First-principles data

formula & system & functional & remark & result \\
\hline
amorphous In-Ga oxide (In:Ga = 1:1) & 108 O atoms, defect-free, quenched sample 8 & LAK on r2SCAN geometries & such values missed their lab check; a learned potential made the glass & mean size of the quadrupole coupling C_Q of ¹⁷O (over all) 3.84 MHz; mean size of the quadrupole coupling C_Q of ¹⁷O (over the 70 bonded to 3 metals) 4.48 MHz; mean size of the quadrupole coupling C_Q of ¹⁷O (over the 37 bonded to 4 metals) 2.59 MHz \\
amorphous Ga-Zn-O with Ga:Zn = 1:5 & pristine structure & LAK on r2SCAN geometries & such values missed their lab check; a learned potential made the glass & mean size of the quadrupole coupling C_Q of ¹⁷O (mean over 7 quenched samples) 2.84 MHz; mean size of the quadrupole coupling C_Q of ¹⁷O (lowest of 7 quenched samples) 2.72 MHz; mean size of the quadrupole coupling C_Q of ¹⁷O (highest of 7 quenched samples) 2.92 MHz; scatter (1σ) of the mean size of the quadrupole coupling C_Q of ¹⁷O (over 7 quenched samples) 0.08 MHz; mean size of the quadrupole coupling C_Q of ⁶⁷Zn (mean over 7 quenched samples) 22.6 MHz; mean size of the quadrupole coupling C_Q of ⁶⁷Zn (lowest of 7 quenched samples) 21.5 MHz \\
amorphous In-Ga-Zn oxide (In:Ga:Zn = 3:1:1) & defect-free & HSE06 on r2SCAN geometries & such values missed their lab check; a learned potential made the glass & mean size of the quadrupole coupling C_Q of ¹⁷O (mean over 8 quenched samples) 3.51 MHz; mean size of the quadrupole coupling C_Q of ¹⁷O (lowest of 8 quenched samples) 3.22 MHz; mean size of the quadrupole coupling C_Q of ¹⁷O (highest of 8 quenched samples) 3.74 MHz; scatter (1σ) of the mean size of the quadrupole coupling C_Q of ¹⁷O (over 8 quenched samples) 0.17 MHz; mean size of the quadrupole coupling C_Q of ⁶⁷Zn (mean over 8 quenched samples) 22.7 MHz; mean size of the quadrupole coupling C_Q of ⁶⁷Zn (lowest of 8 quenched samples) 19.9 MHz \\
amorphous In-Zn-O with In:Zn = 2:1 & 96 O atoms, quenched, defect-free, sample ID 3 & LAK on r2SCAN geometries & such values missed their lab check; a learned potential made the glass & mean size of the quadrupole coupling C_Q of ¹⁷O (over all) 2.44 MHz; mean size of the quadrupole coupling C_Q of ¹⁷O (over the 23 bonded to 3 metals) 3.55 MHz; mean size of the quadrupole coupling C_Q of ¹⁷O (over the 72 bonded to 4 metals) 2.09 MHz \\